{"formula": "gallium(III) nitride", "case": "As_{N}–Cd_{Ga} pair, charge 0, spin 1/2, about Cs symmetry, nucleus: Ga with 3 N at 1.92 to 1.94 Å and 1 As at 2.27 Å, 2.27 Å from the atom with the most spin, mean of 2 alike", "xc": "DFT-HSE06", "remark": "the isotropic part lacks core polarization", "Fermi contact term for ⁶⁹Ga [MHz]": -47.7, "dipolar hyperfine coupling T(⁶⁹Ga) (A∥ = A_iso + 2T) [MHz]": 2.42}
{"formula": "beta-gallia", "case": "Ti_{Ga}–Zn_{Ga} pair, charge +1, spin 1/2, on the Ga site with 4 O at a mean 1.84 Å and the Ga site with 6 O at a mean 2.00 Å, about C1 symmetry, nucleus: Ga with 4 O at 1.83 to 1.87 Å, 3.29 Å from the atom with the most spin", "xc": "DFT-HSE06", "remark": "the isotropic part lacks core polarization", "Fermi contact term for ⁶⁹Ga [MHz]": -26.6, "dipolar hyperfine coupling T(⁶⁹Ga) (A∥ = A_iso + 2T) [MHz]": 0.48}